Calculated properties

With PBEsol, we obtain for monoclinic lanthanum tantalate (LaTaO<sub>4</sub>) (P2/c) an average distance from La to its 8 nearest neighbors of 2.490 Å.